Computed values

## triclinic LaSe2F [P-1]
DFT (r2SCAN) results
distance to the next valence band: 0.51 eV

## rhombohedral AcMgGeBr [R-3m]
r2SCAN+rVV10 results
distance to the next valence band: 0.00 eV

## tetragonal AgBi(SeO4)2 [I-4]
DFT (r2SCAN) results
distance to the next valence band: 0.29 eV

## monoclinic magnesium cadmium tin chloride Mg2CdSnCl8 [P2/m]
r2SCAN+rVV10 results
distance to the next valence band: 1.55 eV

## trigonal Cs3NdSb2O6 [P-3m1]
DFT (r2SCAN) results
distance to the next valence band: 0.66 eV

## monoclinic C16H17NO4SZn [P21]
r2SCAN+rVV10 results
distance to the next valence band: 0.00 eV

## tetragonal Na2BeSiSe4 [I-4]
DFT (r2SCAN) results
distance to the next valence band: 0.49 eV

## trigonal BaHgSbH [P3m1]
r2SCAN+rVV10 results
distance to the next valence band: 0.00 eV